At the MS0 level, a Ca-on-La substitution (Ca_La) (next to 12 La) in La-Au compound La5Au (P4/mmm) (1 out of 20) shows a substitutional energy of 0.2 eV.
At the SevenNet-l3i5 (machine-learned potential) level, MgAg2SnTe2Se2 (Fmm2) shows an E_f of -0.4 eV/atom.
At the HISS level, a two-dimensional crystal of hafnium platinum selenide (Hf3PtSe8) (C2/m) (layer number N = 1) shows a computed minimum direct band gap of 1.565 eV.
According to vdW-DF-cx, the Fe-Co-Sn compound FeCoSn4 (I422) has a N(E) within ~0.4 eV of EF of 0.777 states/eV per atom, a spin polarization near the Fermi level of -35.69 % and a maximum spin magnetic moment on a single atom of 1.896 μ_B.
According to vdW-DF, a Pd-on-Ni substitution (Pd_Ni) in monoclinic NiWO4 (dopant: Pd, 25%) (remark: not the ground state) has a total spin moment per cell of 4 μ_B and a maximum spin magnetic moment on a single atom of 1.552 μ_B.
According to r²SCAN+SOC, zirconium tantalum telluride (Zr3TaTe8) (R-3m) (remark: doubtful: it includes the strain energy of another functional's geometry) has an E_f of -0.9 eV/atom.
At the WC level, A15 Mo3Ge shows a N(E) within ~0.4 eV of EF of 0.516 states/eV per atom.
According to rVV10, a two-dimensional crystal of MoVSe2Te2 (Pm) (layer number N = 1) has a computed band-gap energy of 0.0 eV.
According to r²SCAN+SOC, barium fluoride (Ba2F5) (Ibam) has an E_f of -3.5 eV/atom.
At the DFT-PBEsol level, L21 ScCu2Ga shows a N(E) within ~0.4 eV of EF of 0.350 states/eV per atom.
At the HSE06@PBE level, Sn2SSe (Pmc21) shows a computed minimum direct band gap of 1.377 eV.
According to DFT-PBEsol, a Mn-on-Cu substitution (Mn_Cu) (site 2 of 2) in yttrium copper telluride (Y2Cu2Te) (P-6m2) (dopant: Mn, 25%) has a N(E) within ~0.4 eV of EF of 0.683 states/eV per atom, a spin polarization near the Fermi level of -8.67 % and a maximum spin magnetic moment on a single atom of 2.910 μ_B.
At the DFT-PBEsol level, a (001) film of BaRhIn2 (about 8 Å thick) shows a work function φ of 3.6 eV.
According to DFT-PBEsol, a P-on-S substitution (P_S) in Sc5Sb3S (P-31m) (1 out of 6) has a N(E) within ~0.4 eV of EF of 0.700 states/eV per atom.
At the r²SCAN+rVV10 level, a two-dimensional crystal of NbW4S8Se2 (Cm) (2 layers thick) shows a computed band-gap energy of 0.0 eV.
At the PBEsol+D3(BJ) level, the Ag-Au-Sn compound Ag2Au6Sn (Imm2) (remark: doubtful: it includes the strain energy of another functional's geometry) shows an energy relative to the composition-weighted average of Au8Sn and Ag8Sn in their I4/mmm forms of -30.49 meV/atom.
According to hybrid DFT (HSE06), gallium aluminum antimonide (Ga2AlSb3) (P63mc) has a volume per atom of 29 A^3/atom.
According to DFT-PBEsol, the (11-20) face of magnesium titanium carbide (MgTi2C) (P63/mmc) (7.7 Å thick layer) has an E_surf of 2.2 J/m2.
At the PET-OMAD-S (machine-learned potential) level, calcium zinc indium nitride (Ca3ZnIn4N4) (I4mm) shows a volume per atom of 17 A^3/atom.
According to HSEsol, a sheet of MgGeF4 (P1) (1 layer) (remark: doubtful) has a conduction-band effective mass of 1.62 m_e.
At the hybrid DFT (HSE06) level, the Co-Cu compound Co3Cu (R-3m) shows a N(E) within ~0.2 eV of EF of 0.323 states/eV per atom, a spin polarization near the Fermi level of -36.41 % and a maximum spin magnetic moment on a single atom of 2.067 μ_B.
According to N12, a Nb-on-Hf substitution (Nb_Hf) (13-fold site) in Hf-Rh-Sn compound Hf6RhSn2 (P-62m) (1 out of 18) has a substitutional energy of 0.4 eV.
According to hybrid DFT (HSE06), a Hf-on-Sc substitution (Hf_Sc) in lanthanum scandium germanide (La3Sc2Ge3) (P63/mcm) (1 out of 8) has a N(E) within ~0.4 eV of EF of 0.812 states/eV per atom.
At the r²SCAN+SOC level, the (1 0 0) face of zirconium titanium germanide (ZrTi3Ge2) (I4mm) (5.6 Å thick layer) (remark: doubtful: it includes the strain energy of another functional's geometry) shows an E_surf of 2.1 J/m2.
According to DFT-PBEsol, a thin film exposing the (10-10) face of La-Ga-Sn compound La6GaSn2 (slab thickness of about 7 Å, indexed in the ordered cell, La atoms nearest the surface replaced with Sc) has a N(E) within ~0.2 eV of EF of 1.133 states/eV per atom.
At the DFT (r2SCAN) level, a neutral Ta monovacancy (V_Ta) in tantalum oxide (Ta2O5) (Cmcm) (42-site supercell, μ_O at the O-rich limit) shows an E_form of 5.0 eV.
At the DFT (r2SCAN) level, a Sn-on-Ga substitution (Sn_Ga) in Cr-Pt-Ga compound CrPt6Ga (P4/mmm) (1 out of 4) shows a N(E) within ~0.4 eV of EF of 0.888 states/eV per atom, a spin polarization near the Fermi level of 39.74 %, a total spin moment per cell of 12.26 μ_B and a maximum spin magnetic moment on a single atom of 3.249 μ_B.
According to DFT (r2SCAN), a neutral S monovacancy (V_S) (site 3 of 3) in platinum sulfide (Pt2S3) (R-3m) (40-site supercell, μ_Pt at the Pt-rich limit) (remark: doubtful: it includes the strain energy of another functional's geometry) has an E_form of 0.8 eV.
At the r²SCANh level, a neutral O vacancy (site 2 of 2) in Sr2CdO3 (Immm) (30-atom cell) shows a computed largest spacing between adjacent energy levels near the Fermi level of 2.122 eV and a computed energy separation between the highest filled and lowest empty states of 2.122 eV.
At the DFT (r2SCAN) level, a neutral O monovacancy (V_O) in cadmium iron oxide (CdFe2O4) (I41/amd) (28-atom supercell, referenced to the pure elements) shows an E_form of 3.7 eV.
According to DFT (LDA), a two-dimensional crystal of Sn3S3Se2Te (Cm) (layer number N = 1) (remark: doubtful) has an electron affinity (EA) of 5.8 eV.
According to PET-OMat-S (machine-learned potential), Ni10Au2In3Co (Pmmm) has an aggregate shear-wave velocity VS of 2.359 km s⁻¹ and a Debye temperature from elastic wave velocities of 331.3 K.